First-principles data

intermetallic AuSn4 (space group I41/a, #88)
functional: r2SCAN
number of electrons in occupied 5d states per Au atom: 9.6
mean energy of the filled gold 5d states measured from the Fermi level: -5.29 eV
number of electrons in occupied 5s states per Sn atom: 1.7
mean energy of the filled tin 5s states measured from the Fermi level: -6.82 eV
number of electrons in occupied 5p states per Sn atom: 2.4
mean energy of the filled tin 5p states measured from the Fermi level: -3.50 eV